Relaxed structures from a DFT study of the aqueous cleavage of the Si-O bond of Si(OH)3-OH by H3PO4 with H3O⁺; 3 further explicit waters, its parts already together

They can include metastable forms and fragments. Learned potentials proposed many of the starting structures.

An intermediate (16 H, 12 O, 1 P and 1 Si atoms, charge +1, singlet), relaxed in B3LYP-D4 in a continuum of water:
30
pbc="F F F"
O -1.715 -2.152 2.551
Si -0.852 -0.972 1.654
O -0.036 -0.453 3.032
O -0.121 -2.058 0.571
O -2.185 -0.146 1.043
O 1.481 2.354 0.148
P 1.48 0.988 0.854
O 0.125 0.326 0.743
O 1.859 1.185 2.358
O 2.636 0.113 0.272
O -1.801 0.563 -1.552
O -0.39 2.889 -1.388
O 2.328 -0.31 -2.319
O -0.066 -1.325 -1.886
H -2.344 -2.699 2.061
H -0.244 -0.943 3.842
H -0.346 -2.99 0.715
H -3.04 -0.507 1.32
H 0.659 2.596 -0.492
H -2.068 0.351 -0.618
H 1.238 0.612 2.908
H -2.61 0.536 -2.087
H -0.75 -0.565 -1.876
H 2.594 -0.041 -0.721
H -0.968 3.583 -1.033
H -0.96 2.081 -1.477
H 2.339 0.505 -2.85
H 2.953 -0.916 -2.752
H 0.837 -0.934 -2.103
H -0.033 -1.67 -0.917

An intermediate (16 H, 12 O, 1 P and 1 Si atoms, charge +1, singlet), relaxed in B3LYP-D4 in a continuum of water:
30
pbc="F F F"
O 1.162 -0.203 -0.322
Si -0.395 -0.687 0.086
O -1.564 -0.589 -1.065
O -0.671 -1.287 1.602
O -0.093 -2.414 -0.45
O 1.178 2.364 -0.246
P -0.19 2.437 0.512
O 0.003 3.199 1.839
O -1.194 3.318 -0.271
O -0.713 1.023 0.7
O 1.796 2.348 3.426
O 0.163 -2.963 -2.986
O -2.676 1.9 -1.821
O 1.596 -3.894 0.873
H 1.732 -0.836 -0.782
H -1.964 0.286 -1.247
H -0.831 -0.616 2.281
H 0.56 -2.983 0.07
H 1.419 1.396 -0.408
H 0.745 2.853 2.472
H -1.793 2.814 -0.928
H 1.199 -4.255 1.682
H 2.67 2.719 3.221
H 1.903 1.386 3.332
H -0.69 -3.184 -3.396
H 0.487 -2.199 -3.491
H -3.628 2.007 -1.654
H -2.561 2.05 -2.774
H 2.357 -3.376 1.182
H -0.006 -2.616 -1.436

An intermediate (16 H, 12 O, 1 P and 1 Si atoms, charge +1, singlet), relaxed in B3LYP-D4 in a continuum of water:
30
pbc="F F F"
O 0.143 -1.507 1.027
Si 0.589 -1.262 -0.543
O 0.999 0.303 -0.951
O 2.433 -1.393 0.089
O 1.017 -2.519 -1.521
O -2.439 -0.409 0.765
P -2.421 -0.654 -0.706
O -2.819 0.582 -1.587
O -3.521 -1.743 -1.033
O -1.055 -1.165 -1.219
O -0.701 1.847 -2.459
O -1.199 1.696 1.979
O 2.857 0.144 2.276
O 1.173 1.83 1.14
H -0.789 -1.285 1.222
H 0.379 0.797 -1.54
H 2.644 -0.871 0.913
H 0.301 -2.862 -2.076
H 1.141 1.302 0.27
H -2.044 1.124 -1.941
H -3.631 -1.957 -1.977
H -0.627 2.786 -2.221
H 2.742 -2.301 0.246
H -0.589 1.812 -3.423
H -1.268 1.531 2.933
H -1.663 0.936 1.542
H 2.582 -0.284 3.104
H 3.765 0.451 2.43
H 0.203 1.77 1.541
H 1.8 1.3 1.72

An intermediate (16 H, 12 O, 1 P and 1 Si atoms, charge +1, singlet), relaxed in B3LYP-D4 in a continuum of water:
30
pbc="F F F"
O 0.643 -1.666 0.645
Si 0.186 -0.086 0.901
O 1.367 1.019 1.287
O 0.012 -0.447 2.811
O -1.404 0.306 0.994
O -0.855 0.533 -2.988
P 0.523 0.578 -2.267
O 1.125 1.986 -2.472
O 1.44 -0.457 -2.956
O 0.357 0.27 -0.799
O 1.461 -2.668 -1.75
O 2.484 2.751 -0.495
O -2.108 -1.739 3.57
O -2.733 1.196 -1.327
H 0.649 -2.265 1.406
H 1.511 1.213 2.224
H 0.768 -0.828 3.289
H -0.823 -0.939 3.12
H -1.638 0.832 -2.413
H 1.737 2.328 -1.691
H -1.842 0.605 0.168
H 1.442 -1.41 -2.517
H 1.144 -2.391 -0.852
H 0.793 -3.288 -2.084
H 3.43 2.554 -0.585
H 2.149 2.139 0.21
H -2.469 -1.412 4.411
H -2.824 -1.611 2.926
H -2.94 2.145 -1.292
H -3.585 0.752 -1.474

The reactants' complex (16 H, 12 O, 1 P and 1 Si atoms, charge +1, singlet), relaxed in B3LYP-D4 in a continuum of water:
30
pbc="F F F"
O 1.099 -0.113 -0.846
Si -0.211 -1.103 -0.683
O -1.346 -0.785 -1.791
O -0.646 -1.012 0.869
O 0.196 -2.68 -0.992
O 1.31 2.146 0.598
P -0.112 2.612 1.112
O 0.194 3.806 2.062
O -0.855 3.338 -0.066
O -0.891 1.484 1.697
O 1.547 3.342 4.205
O -0.604 -4.106 -2.756
O -2.209 1.802 -1.755
O 1.779 -4.004 0.476
H 1.462 0.047 -1.732
H -1.7 0.14 -1.834
H -0.749 -0.098 1.26
H 0.846 -3.202 -0.379
H 1.3 1.297 0.074
H 0.731 3.594 2.904
H -1.367 2.744 -0.695
H 1.421 -4.139 1.369
H 2.463 3.091 4.004
H 1.188 2.59 4.705
H -1.577 -4.165 -2.743
H -0.365 -3.747 -3.63
H -3.153 1.832 -1.521
H -2.16 2.197 -2.642
H 2.625 -3.545 0.61
H -0.218 -3.363 -1.879
